Calculated properties

Formula & Symmetry & System & Functional & Remark & Result \\
\hline
Ga$_2$AlBP$_4$ & P3m1, trigonal & neutral Ga vacancy (site 1 of 2), 32-atom host supercell & r2SCAN+rVV10 & doubtful: the moment doesn't fit the electron count, so bands are partly filled on this k-mesh & total spin magnetic moment of the cell 1.144 μ_B; maximum site-projected spin moment 0.417 μ_B \\
Rb2PdHg2Cl8 & C2/m & neutral Hg-on-Rb antisite, 26-atom cell & optB88-vdW & doubtful: the moment doesn't fit the electron count, so bands are partly filled on this k-mesh & total spin magnetic moment of the cell 0.515 μ_B; maximum site-projected spin moment 0.265 μ_B \\
MgMn$_2$O$_4$ & Fddd, orthorhombic & substitutional Ti on the Mn site, substitution level 1/8 & DFT-PBEsol & - & total spin magnetic moment of the cell 3 μ_B; maximum site-projected spin moment 3.805 μ_B \\
FeCo$_{14}$Ge & P4/mmm, tetragonal & neutral interstitial O atom, 32-atom host supercell & hybrid DFT (HSE06) & - & total spin magnetic moment of the cell 56.45 μ_B; maximum site-projected spin moment 3.298 μ_B \\
Li2ClBr & P-4m2 & S substituting for Br, 1 in 8 & WC & - & total spin magnetic moment of the cell 1 μ_B; maximum site-projected spin moment 0.742 μ_B \\
Cd5Se3Te2 & Cm & P substituting for Te (site 1 of 2), 1 in 6 & DFT-PBEsol & doubtful & total spin magnetic moment of the cell 0.315 μ_B; maximum site-projected spin moment 0.046 μ_B \\
Cd$_3$HgZn$_2$Te$_6$ & P3m1, trigonal & substitutional As on the Te site (site 6 of 6), 4.17% As substitution & DFT-PBEsol & doubtful: the moment doesn't fit the electron count, so bands are partly filled on this k-mesh & total spin magnetic moment of the cell 0.531 μ_B; maximum site-projected spin moment 0.064 μ_B \\
Sc$_3$InAl$_2$N$_6$ & Pm, monoclinic & substitutional Pb on the Sc site (site 2 of 3), substitution level 1/12 & AM05 & doubtful & total spin magnetic moment of the cell 0.464 μ_B; maximum site-projected spin moment 0.103 μ_B \\
KCrSeTe & R3m, rhombohedral & neutral Te vacancy, 28-atom host supercell & DFT (r2SCAN) & - & total spin magnetic moment of the cell 23 μ_B; maximum site-projected spin moment 3.564 μ_B \\
RbCl & R3m & S substituting for Cl (site 2 of 2), 1 in 14 & TASK & - & total spin magnetic moment of the cell 0.993 μ_B \\
HfAsO$_4$F & C2/m, monoclinic & neutral F vacancy, 28-atom host supercell & WC & - & total spin magnetic moment of the cell 1 μ_B; maximum site-projected spin moment 0.320 μ_B \\
ordered Sn$_{0.25}$Ge$_{0.25}$Si$_{0.5}$O$_2$ & P$\bar{4}$, tetragonal & neutral Si vacancy, 48-atom host supercell & DFT (r2SCAN) & - & total spin magnetic moment of the cell 4 μ_B; maximum site-projected spin moment 0.948 μ_B \\